First-principles data

Q: What does DFT-r2SCAN give for an O atom (bonded to 3 In and 1 Ga; 3.22 Å from the defect) at interstitial H (charge -1; as H on metal; nearest metals Zn at 1.7 Å, In at 1.8 Å, Zn at 2.9 Å, Ga at 3.2 Å and In at 3.4 Å) in a-InGaZnO₄ (cooling rate 270 K/ps) (remark: such values missed their lab check; a learned potential made the glass; usually not the lowest form at this charge; includes a lasting rearrangement of the glass)?
A: The nuclear quadrupole coupling constant C_Q of ¹⁷O is 3.01 MHz and the quadrupole asymmetry parameter η is 0.76.

Task: estimate the LAK on r2SCAN geometries result for an O atom (bonded to 1 In and 3 Zn at 1.94 to 2.10 Å) in amorphous In-Ga-Zn oxide (In:Ga:Zn = 5:1:6) (defect-free, quenched sample 1) (remark: such values missed their lab check; a learned potential made the glass).
Answer: nuclear quadrupole coupling constant C_Q of ¹⁷O 1.53 MHz

Task: estimate the r2SCAN with semicore states result for an O atom (bonded to 4 In at 2.05 to 2.62 Å) in In-Ga-Zn oxide (amorphous, 10:1:1 metal atomic ratio) (pristine, quenched model 3) (remark: such values missed their lab check; a learned potential made the glass).
Answer: nuclear quadrupole coupling constant C_Q of ¹⁷O 3.87 MHz

Task: estimate the HSE06 on r2SCAN geometries result for an O atom (bonded to 2 In and 2 Zn at 1.88 to 2.41 Å) in In-Ga-Zn oxide (amorphous, 1:1:2 metal atomic ratio) (pristine, quenched model 5) (remark: such values missed their lab check; a learned potential made the glass).
Answer: nuclear quadrupole coupling constant C_Q of ¹⁷O -2.42 MHz